First-principles data

We ran r²SCAN on Cr3Mn2Ga2 (space group R-3m) and found that its states at the Fermi level is 0.44 per eV per atom.